AlO₃V (R32, #155) by GGA-PBE => volume 9.5 Å³/atom
Ba₂ClH₃ (P3̄m1, #164) by r2SCANh => volume 20.6 Å³/atom
Mn3MoO6 (R3) by r²SCAN => volume 11.1 Å³/atom
Eu3Be3AsP2 (P-62m) by r²SCAN => volume 18.5 Å³/atom